Computed values

Crystal, Space group, Case, Theory, Remark, Result
K₂Ti₂O₅ (potassium dititanate), C2/m, "(010) facet, thickness t = 7.5 Å", PBEsol, -, theoretical minimum direct band gap 3.603 eV
Co₃Ni₈, C2/m, -, HSE06, -, theoretical VBM–CBM gap 0.0 eV
YScInN₃, P2/m, "neutral V_Y defect, 24 atoms/cell", mBEEF, -, total magnetic moment per cell 3 μ_B; maximum spin magnetic moment on a single atom 0.434 μ_B
Ni₃Si₄, P-1, -, HSE06, -, density of states N(E) averaged over approximately EF ± 0.4 eV 0.252 states/eV per atom
L12 Fe₃Ge, -, "Cd_Fe defect, on 1 of 24 sublattice sites", PBEsol, -, density of states N(E) averaged over approximately EF ± 0.4 eV 0.974 states/eV per atom; spin polarization near EF -52.93 %; total magnetic moment per cell 46.52 μ_B; maximum spin magnetic moment on a single atom 2.178 μ_B
BaNiSb, P2₁3, -, HISS, -, theoretical VBM–CBM gap 0.0 eV
Sb₂Se₂Te, R3m, "Ni_Sb defect (next to 3 Se and 3 Te), on 1 of 14 sublattice sites", HSE06, doubtful: it includes the strain energy of another functional's geometry, substitution energy E_sub 0.0 eV
MnNi2S6, C2/m, -, r2SCAN+rVV10, -, maximum spin magnetic moment on a single atom 3.037 μ_B
CrMoAs₂(010) surface, Pmc2₁, thickness t = 6.2 Å, HSEsol, -, density of states N(E) averaged over approximately EF ± 0.2 eV 0.256 states/eV per atom
In5PAs3Sb, C2, "S substituting for As (site 2 of 3), 1 in 9", LDA, doubtful: it includes the strain energy of another functional's geometry, substitution energy E_sub -0.2 eV
Co₃CdN, Pm-3m, "O_N defect, on 1 of 7 sublattice sites", r2SCAN, -, spin polarization near EF -63.60 %
HfZrC(11-20) surface, P3m1, thickness t = 6.5 Å, PBEsol, -, surface formation energy 2.5 J/m^2
MgSc₂Hf, P4/mmm, -, mBEEF, -, density of states N(E) averaged over approximately EF ± 0.4 eV 0.977 states/eV per atom
Y₃RuO₇, C222₁, "Co_Ru defect, on 1 of 4 sublattice sites", PBEsol, "not the ground state; doubtful: the cells may be in different spin or electronic states, so their differences needn't come from the stated change", substitution energy E_sub 1.1 eV
NbRu₂Pt, P4/mmm, -, WC, -, density of states N(E) averaged over approximately EF ± 0.4 eV 0.793 states/eV per atom
TiTaMoRu, F-43m, "W_Mo defect, on 1 of 8 sublattice sites", rMS-RPBEl, doubtful: it includes the strain energy of another functional's geometry, substitution energy E_sub 0.4 eV
chalcostibite copper antimony disulfide, -, "Ag_Sb defect, on 1 of 8 sublattice sites", PET-OMAD-S (machine-learned potential), -, substitution energy E_sub 1.1 eV
Cs₂BaCd₂Te₄, C2/m, -, PBEsol, -, G_VRH 10.21 GPa; Hill-averaged Young's modulus 25.54 GPa; Hill-averaged Poisson ratio 0.251; polycrystalline longitudinal elastic wave velocity vl 2.420 km/s; polycrystalline shear wave velocity 1.396 km/s
CdSe (cadmium selenide), Fm-3m, "Cu_Cd defect, on 1 of 16 sublattice sites", LDA, -, theoretical occupied-unoccupied gap 0.000 eV
Rh₂Au₃Zn₄(10-10) surface, P-3m1, thickness t = 11.1 Å, PET-OMat-S (machine-learned potential), -, surface formation energy 1.3 J/m^2
Cu2IrBr6, R-3, -, SevenNet-0 (machine-learned potential), doubtful: it includes the strain energy of another functional's geometry, ΔHf -0.4 eV atom⁻¹
Hf3Rh3Ni2B, P-62m, "neutral Rh-on-Ni antisite, 27-atom cell", r2SCAN, -, density of states N(E) averaged over approximately EF ± 0.4 eV 0.444 states/eV per atom
MnAg₃S₄(100) surface, I-42m, thickness t = 14.0 Å, r2SCAN, -, net spin moment 0.3 μB/atom
Ta₄AuC₃, P6₃/mmc, -, WC, -, density of states N(E) averaged over approximately EF ± 0.4 eV 0.391 states/eV per atom
CoSi (cobalt monosilicide), P2₁/c, "(010) facet, thickness t = 8.7 Å", HSE06, -, density of states N(E) averaged over approximately EF ± 0.2 eV 0.292 states/eV per atom
Ge₂BiSbSe₅, Cm, "neutral Bi_Ge defect (site 1 of 2), 36-atom supercell, referenced to the pure elements", r2SCAN, -, E_form -0.1 eV
B2 PdCu, Pm-3m, "Si_Cu defect, on 1 of 16 sublattice sites", r2SCAN, -, density of states N(E) averaged over approximately EF ± 0.4 eV 0.513 states/eV per atom
Pb7S2Se3Te2, P-1, "I substituting for Se (site 1 of 2), 1 in 6", N12, -, theoretical max. energy gap near EF 0.639 eV; theoretical occupied-unoccupied gap 0.000 eV
Pb₆CdTe₇, I4/mmm, "In_Pb defect (site 2 of 3), on 1 of 12 sublattice sites", mTASK, -, theoretical occupied-unoccupied gap 0.000 eV
BaMnF₄ (barium manganese fluoride), Cmc2₁, "(010) facet, thickness t = 22.6 Å", PBEsol, not the ground state, ionization energy 3.8 eV
Ba₃LaO₄, C2/m, "neutral Nᵢ defect, 32-atom supercell, referenced to the pure elements", OFR2, doubtful: it includes the strain energy of another functional's geometry, E_form -0.5 eV
In₂GaAs₂Sb, C2/m, -, PET-OMAD-S (machine-learned potential), -, V/N 23 A^3/atom